Computed values

| Formula | Symmetry | Case | Functional | Work function Φ [eV] |
|---|---|---|---|---|
| W<sub>3</sub>Nb<sub>4</sub> | R-3m, no. 166 | (0001) slab, 19.4 Å film | GGA-PBEsol | 4.17 |